First-principles data

formula & space group & system & theory & remark & ΔE$_{sub}$ [eV] \\
\hline
GaCu$_3$Y$_2$Ge$_4$ & C222 & Ag atom occupying a Cu lattice site (4-fold site), on 1 of 9 sublattice sites & HSE06 & - & 0.42 \\
double perovskite RuLa$_2$NaO$_6$ & - & Re atom occupying a Ru lattice site, on 1 of 4 sublattice sites & optB88-vdW & not the ground state; doubtful: it includes the strain energy of another functional's geometry & -2.50 \\
HgP2 & Cm & Te substituting for P (site 2 of 2), 1 in 24 & rVV10 & - & 1.21 \\
Ir$_3$Y$_5$ & P6$_3$/mcm & Au atom occupying an Ir lattice site, on 1 of 12 sublattice sites & MS-B86bl & doubtful: it includes the strain energy of another functional's geometry & -0.21 \\
Pb3O4 & Pbam & Na substituting for Pb (site 1 of 2), 1 in 12 & r²SCAN+rVV10 & - & 2.70 \\
Pd4In3Al & P4/mmm & Cd substituting for In (next to 1 Al, 5 In and 8 Pd), 1 in 12 & PBEsol & - & 0.04 \\
BiSn$_3$Cu$_4$ & Pmm2 & Sb atom occupying a Bi lattice site, on 1 of 4 sublattice sites & LDA & doubtful: it includes the strain energy of another functional's geometry & -0.32 \\
ZnCdSeTe & I2$_1$2$_1$2$_1$ & P atom occupying a Se lattice site (site 2 of 2), on 1 of 8 sublattice sites & PET-OMat-S (machine-learned potential) & - & 1.30 \\
ordered Mg$_{0.5}$Hg$_{0.5}$Se & P1 & Zn atom occupying a Hg lattice site (site 1 of 2), on 1 of 8 sublattice sites & HSE06 & doubtful: it includes the strain energy of another functional's geometry & -1.06 \\
YLaSeS & R3m & Sc atom occupying an Y lattice site, on 1 of 7 sublattice sites & MACE-MPA-0 (machine-learned potential) & - & 0.52 \\
Au$_4$Pd$_2$Ca & I4/mmm & Zn atom occupying a Pd lattice site, on 1 of 8 sublattice sites & vdW-DF2 & doubtful: it includes the strain energy of another functional's geometry & -0.58 \\
ordered Mg$_{0.5}$Zn$_{0.5}$Se & I-42d & In atom occupying a Mg lattice site, on 1 of 8 sublattice sites & PBEsol & - & 2.28 \\
As$_2$Se$_5$ & Fdd2 & I atom occupying a Se lattice site (next to 1 As and 1 Se), on 1 of 20 sublattice sites & PBEsol+D3 & doubtful: it includes the strain energy of another functional's geometry & -0.06 \\
Rb5CoTeO2 & P4/mmm & Cs substituting for Rb (10-fold site), 1 in 20 & PBEsol & - & -0.04 \\
AuMn$_2$S$_4$ & Fd-3m & Bi atom occupying an Au lattice site, on 1 of 4 sublattice sites & MS-B86bl & doubtful: it includes the strain energy of another functional's geometry & 1.24 \\
AlBa$_2$ & I4/mmm & Pb atom occupying an Al lattice site, on 1 of 9 sublattice sites & SOGGA11 & doubtful: it relaxed to a cell whose proportions differ from the given one's by over 8% & -1.04 \\
zinc-blende GaP & F-43m & Cl substituting for P, 1 in 16 & WC & doubtful: it includes the strain energy of another functional's geometry & 1.89 \\
K2PtCl6-type RuK$_2$Br$_6$ & - & Se atom occupying a Br lattice site, on 1 of 24 sublattice sites & PBEsol & - & 1.01 \\
Ti$_2$NbSr$_3$O$_9$ & P-3m1 & N atom occupying an O lattice site (next to 2 Ti), on 1 of 27 sublattice sites & r2SCAN & - & 3.23 \\
Sc$_5$Si$_3$ & P6$_3$/mcm & Bi atom occupying a Sc lattice site (15-fold site), on 1 of 20 sublattice sites & r²SCAN+SOC & doubtful: it includes the strain energy of another functional's geometry & 2.15 \\
RuKO$_3$ & R-3m & Fe atom occupying a Ru lattice site, on 1 of 8 sublattice sites & HSE06 & doubtful: the cells may be in different spin or electronic states, so their differences needn't come from the stated change & -1.19 \\
Zn$_3$S$_2$Se & P-4m2 & Te atom occupying a Se lattice site, on 1 of 8 sublattice sites & PET-OMat-S (machine-learned potential) & - & 0.78 \\
AlGa$_2$Sb$_3$ & P31m & Sn atom occupying a Sb lattice site (next to 4 Ga), on 1 of 18 sublattice sites & PBEsol & doubtful & 0.50 \\
lithium niobite (NbLiO$_2$) & - & Sn atom occupying a Nb lattice site, on 1 of 8 sublattice sites & r²SCAN+rVV10 & - & 6.60 \\